Computed values

## K$_{3}$H$_{2}$F [I4/mmm]
MVS results
directionally averaged hole effective mass (harmonic mean): 1.598 m0